crystal & symmetry & method & remark & energy of mixing from GeSiO4 and SnSiO4 in the C2 structure [meV/atom] \\
\hline
SnGeSi2O8 & P1 & PW91 & doubtful: it includes the strain energy of another functional's geometry & -6.343 \\